First-principles data

Formula & System & Method & Remark & Mean Bader charge (added H bonded to 1 O) [e] & Mean H-O bond length (added H bonded to 1 O) [Å] \\
\hline
hydroxylated monoclinic HfO$_{2}$($\bar{1}$11) with 2.3 terminal and 2.3 bridging OH per nm², after adsorption of 6.1 HF per nm² & 1.31 nm² surface cell & r2SCAN+rVV10 & a rebuilt layer, which a real surface needn't reach & 0.65 & 0.985 \\